Computed values

PBE+D3(BJ) run on orthorhombic Cs3BrI2 [Cmmm], neutral missing Cs atom (v_Cs) (next to 4 Br, 6 Cs and 4 I), 24-site supercell, all Δμ = 0 relative to the elemental phases (remark: doubtful: it includes the strain energy of another functional's geometry) finished: formation enthalpy = 4.01 eV
PBE run on orthorhombic HfTiN [Cmmm], neutral N self-interstitial (N_i), 24-site supercell, all Δμ = 0 relative to the elemental phases finished: formation enthalpy = -2.81 eV
PBE+D3(BJ) run on trigonal GaAl2N3 [P3m1], neutral missing Al atom (v_Al) (site 1 of 2), 24-site supercell, all Δμ = 0 relative to the elemental phases (remark: doubtful: it includes the strain energy of another functional's geometry) finished: formation enthalpy = 9.39 eV
PBE run on hexagonal TaNbCN [P6_3mc], neutral missing Nb atom (v_Nb), biaxially strained by -0.8% in the (0001) plane, supercell of 32 atoms, pure-element chemical potentials (remark: doubtful: it includes the strain energy of another functional's geometry) finished: formation enthalpy = 2.19 eV
PBE run on NbFeSb half-Heusler, neutral missing Sb atom (v_Sb), 24-site supercell, all Δμ = 0 relative to the elemental phases (remark: doubtful: it includes the strain energy of another functional's geometry) finished: formation enthalpy = 5.18 eV
PET-MAD-S 1.6 (machine-learned potential) run on trigonal PdTeSe [P3m1], neutral missing Pd atom (v_Pd), 27-site supercell, all Δμ = 0 relative to the elemental phases finished: formation enthalpy = 1.54 eV
rSCAN run on zinc-blende YN, neutral missing N atom (v_N), in the yttrium-rich limit, using a cell of 32 atoms (remark: doubtful: it includes the strain energy of another functional's geometry) finished: formation enthalpy = 0.85 eV
PW91 run on BaCu2Se2 [I4/mmm], neutral Se interstitial, 25-atom cell, from the pure elements (remark: doubtful: it includes the strain energy of another functional's geometry) finished: formation enthalpy = 2.52 eV
PBE run on monoclinic W2MoGe2Si4 [Cm], neutral missing Si atom (v_Si) (next to 5 Ge and 5 W), 27-site supercell, all Δμ = 0 relative to the elemental phases finished: formation enthalpy = 1.89 eV
PBE run on cubic B4SbP3 [P-43m], neutral missing P atom (v_P), 32-site supercell, all Δμ = 0 relative to the elemental phases finished: formation enthalpy = 5.26 eV
rVV10 run on rhombohedral GeBi2Te4 [R3m], neutral missing Te atom (v_Te) (next to 3 Bi), 28-site supercell, all Δμ = 0 relative to the elemental phases finished: formation enthalpy = 1.56 eV
r2SCAN run on hexagonal NbB2, neutral missing Nb atom (v_Nb), in the niobium-rich limit, using a cell of 24 atoms finished: formation enthalpy = 1.86 eV
r²SCAN+D3(BJ) run on monoclinic Hf2ZrS4Se2 [C2/m], neutral Se on the Hf site (Se_Hf), 27-site supercell, all Δμ = 0 relative to the elemental phases finished: formation enthalpy = 6.06 eV
PBE run on orthorhombic Zr2HfSiO8 [Cmmm], neutral Zr on the Hf site (Zr_Hf), 48-site supercell, all Δμ = 0 relative to the elemental phases (remark: doubtful) finished: formation enthalpy = 0.15 eV
rSCAN run on orthorhombic ordered Ge0.875Si0.125 [Amm2], neutral missing Ge atom (v_Ge) (site 1 of 5), in the silicon-rich limit, using a cell of 32 atoms (remark: doubtful: it includes the strain energy of another functional's geometry) finished: formation enthalpy = 3.60 eV
MACE-MPA-0 (machine-learned potential) run on TaNb5C2N4 [P1], neutral Nb vacancy (site 3 of 5), 24-atom cell, from the pure elements finished: formation enthalpy = 1.81 eV